HfBF (space group P-3m1)
functional: r²SCAN+rVV10
theoretical density: 9.96 g cm⁻³
formation energy with respect to competing phases: 177 meV atom⁻¹
atomisation energy per atom: 6.71 eV atom⁻¹
N(E_F): 0.15 per eV per atom